DFT results

crystal & space group & case & theory & remark & result \\
\hline
Ni$_4$Co & R$\bar{3}$m, no. 166 & - & EAM (force field) & - & C11 229.6 GPa; C12 177.5 GPa; C13 95.15 GPa; C33 345.8 GPa; C44 24.18 GPa \\
Sc$_2$S$_2$Te & I4/mmm, no. 139 & - & SevenNet-l3i5 (machine-learned potential) & - & C11 80.48 GPa; C12 53.00 GPa; C13 25.37 GPa; C33 101.6 GPa; C44 -43.06 GPa \\
ScMn2Ge4 & I4/mmm & - & PBEsol & doubtful: the cell is unstable against strain in DFT & C11 113.2 GPa; C12 140.4 GPa; C13 42.50 GPa; C33 182.7 GPa; C44 -3.99 GPa \\
Ag3TlZrS4 & P-43m & on the lattice of Ag3TlTiS4 & PET-OMAD-S (machine-learned potential) & - & C11 78.69 GPa; C12 39.44 GPa; C44 -3.89 GPa \\
Ti7Cr & I4/mmm & - & MACE-MPA-0 (machine-learned potential) & - & C11 129.9 GPa; C12 94.77 GPa; C13 89.80 GPa; C33 117.0 GPa; C44 -15.88 GPa \\
AgLaN & P4/nmm, no. 129 & - & MACE-MPA-0 (machine-learned potential) & doubtful: it relaxed to a cell whose proportions differ from the given one's by over 8% & C11 42.03 GPa; C12 45.94 GPa; C13 9.68 GPa; C33 41.32 GPa; C44 -1.73 GPa \\
CClAs & I4mm, no. 107 & - & r2SCAN+D3(BJ) & - & C11 3.58 GPa; C12 5.33 GPa; C13 1.12 GPa; C33 13.74 GPa; C44 -1.35 GPa \\
Na2Se & Pn-3m & - & PBEsol & - & C11 11.66 GPa; C12 14.99 GPa; C44 2.75 GPa \\
face-centered cubic Ta & - & - & PET-OMat-S (machine-learned potential) & doubtful: the cell is unstable against strain in DFT & C11 46.32 GPa; C12 212.9 GPa; C44 25.03 GPa \\
SrCrF6 & R-3m & - & MACE-MPA-0 (machine-learned potential) & - & C11 66.69 GPa; C12 56.38 GPa; C13 32.49 GPa; C33 97.40 GPa; C44 18.60 GPa \\
GaIr & P6$_3$/mmc, no. 194 & - & optB88-vdW & doubtful: the cell is unstable against strain in DFT & C11 147.3 GPa; C12 190.5 GPa; C13 180.7 GPa; C33 313.4 GPa; C44 137.6 GPa \\
full-Heusler Ir$_2$MnSi & - & - & PBEsol & doubtful: the cell is unstable against strain in DFT & C11 219.7 GPa; C12 299.0 GPa; C44 101.6 GPa \\
TiSi & P4/mmm, no. 123 & - & rev-vdW-DF2 & doubtful: the cell is unstable against strain in DFT & C11 245.6 GPa; C12 50.05 GPa; C13 103.5 GPa; C33 259.0 GPa; C44 77.19 GPa \\
Ca2Lu2O5 & P4/mmm & - & HSE06 & doubtful: the cell is unstable against strain in DFT & C11 151.6 GPa; C12 165.8 GPa; C13 65.69 GPa; C33 147.1 GPa; C44 16.24 GPa \\
RuRb$_2$F$_6$ & P$\bar{3}$m1, no. 164 & on the lattice of Cs2RuF6 & CHGNet 0.3.0 (machine-learned potential) & - & C11 11.29 GPa; C12 2.90 GPa; C13 -3.51 GPa; C33 0.40 GPa; C44 1.17 GPa \\
In$_2$CaS$_4$ & I422, no. 97 & - & MACE-MPA-0 (machine-learned potential) & - & C11 38.26 GPa; C12 42.04 GPa; C13 16.19 GPa; C33 111.4 GPa; C44 11.80 GPa \\
BiY & Pm$\bar{3}$m, no. 221 & - & PBEsol & doubtful: the cell is unstable against strain in DFT & C11 48.45 GPa; C12 67.18 GPa; C44 -33.95 GPa \\
MgTi3Ir4 & R-3m & - & r2SCAN & doubtful: the cell is unstable against strain in DFT & C11 265.6 GPa; C12 218.7 GPa; C13 130.6 GPa; C33 345.1 GPa; C44 -74.28 GPa \\
CaBeO$_2$ & I$\bar{4}$2d, no. 122 & - & MACE-MPA-0 (machine-learned potential) & - & C11 270.2 GPa; C12 84.49 GPa; C13 88.96 GPa; C33 99.70 GPa; C44 71.32 GPa \\
PbZn4S3Se2 & I4mm & - & PET-OMAD-S (machine-learned potential) & - & C11 131.8 GPa; C12 30.79 GPa; C13 46.81 GPa; C33 51.06 GPa; C44 -71.66 GPa \\
Al$_8$Co & I4/mmm, no. 139 & - & PBEsol & doubtful: the cell is unstable against strain in DFT & C11 94.89 GPa; C12 123.8 GPa; C13 79.35 GPa; C33 157.3 GPa; C44 23.78 GPa \\
NbO & P4/nmm, no. 129 & - & r2SCAN & doubtful: the cell is unstable against strain in DFT & C11 331.9 GPa; C12 375.3 GPa; C13 156.8 GPa; C33 233.7 GPa; C44 -92.62 GPa \\
TiInF6 & R-3m & - & PBEsol & doubtful: the cell is unstable against strain in DFT & C11 29.86 GPa; C12 138.4 GPa; C13 50.17 GPa; C33 110.9 GPa; C44 -9.33 GPa \\
AuBa$_2$Se$_2$Br & R$\bar{3}$m, no. 166 & - & PBEsol & doubtful: the cell is unstable against strain in DFT & C11 41.53 GPa; C12 28.27 GPa; C13 21.92 GPa; C33 34.45 GPa; C44 -7.25 GPa \\